Calculated properties

Crystal, Case, Theory, Remark, ²H QCC (C_Q) [MHz], η (EFG)
a-InGaZnO4 cooled at a rate of 3 × 10¹² K/s, "H atom (of a hydroxyl; nearest O at 0.987 and 1.79 Å; its O has Ga at 1.97 Å (which has 5 O), In at 2.14 Å (5 O)) at an O vacancy holding two H (charge +2; as one H on metal and a hydroxyl; the missing O was bonded to 3 In and 1 Zn; nearest metals In at 2.1 Å, In at 2.1 Å, In at 2.6 Å, Zn at 2.7 Å and Ga at 3.2 Å)", HSE06 on r²SCAN geometries, "such values missed their lab check, which had only other elements; a learned potential made the glass", 0.228, 0.06